Computed values

HSE06 on r²SCAN geometries gives an In atom (with a share of the trapped electrons; neighbours O at 2.10, 2.25, 2.42 and 2.45 Å; nearest metal Ga at 2.66 Å; 3.48 Å from the defect) at interstitial H (charge -1; as a hydroxyl; nearest metals Ga at 2.4 Å, Zn at 2.5 Å, Zn at 2.9 Å, Zn at 2.9 Å and Ga at 3.1 Å) in a-InGaZnO4 (cooling rate 3 K/ps) (remark: such values missed their lab check, which had only other elements; a learned potential made the glass; metals trap two of the electrons, and in HSE06 such forms are almost never as stable as charge +1) a quadrupole coupling C_Q of ¹¹⁵In of -373 MHz and a field-gradient asymmetry η of 0.72.